InGaZnO₄ in a low-density amorphous state at 5.53 g/cm³, O atom (neighbours Ga at 1.87 Å (which has 4 O), Zn at 2.01 Å (4 O), In at 2.14 Å (5 O), In at 2.43 Å (5 O)), pristine, quenched model 4, 1 eV broadening, energies calibrated against the measured ZnO peak by r2SCAN with half a core hole (remark: such values missed their lab check; a learned potential made the glass) → O K-edge XANES onset energy at σ = 0.25 Mb 532.19 eV, spectral centroid Ec of the oxygen K-edge absorption in the range 528 to 548 eV 538.59 eV, O K-edge XAS peak position (1st of 2 peaks) 535.3 eV, O K-edge absorption peak energy (2nd of 2 peaks) 537.1 eV